{"compound": "monoclinic strontium chromate", "space_group": "P21/c", "system": "Y_{Sr} defect, substituted fraction x = 1/4", "method": "GGA-PBEsol", "a [Å]": 6.652, "b-axis lattice constant [Å]": 7.236, "unit-cell edge length c [Å]": 8.444, "average distance from the dopant site to its 9 nearest neighbors [Å]": 2.478, "relative change in volume per atom [%]": -4.077}
{"compound": "monoclinic SnBiSbTe4", "space_group": "C2/m", "method": "r2SCAN+rVV10", "a [Å]": 7.583, "b-axis lattice constant [Å]": 4.380, "unit-cell edge length c [Å]": 28.18}
{"compound": "TaNbSe2Te2", "system": "sheet", "method": "GGA-PBE", "a [Å]": 3.546, "b-axis lattice constant [Å]": 6.196, "mean nearest-neighbour (NN) spacing [Å]": 2.665, "thickness between the outermost atoms [Å]": 3.863, "average bond length from Se to its 3 closest atoms [Å]": 2.601}
{"compound": "monoclinic Sc5AlN6", "space_group": "C2/m", "system": "Hf_{Sc} defect (site 1 of 3), substituted fraction x = 1/15", "method": "LDA", "a [Å]": 10.25, "b-axis lattice constant [Å]": 3.095, "unit-cell edge length c [Å]": 8.780, "average distance from the dopant site to its 6 nearest neighbors [Å]": 2.180, "relative change in volume per atom [%]": -0.022}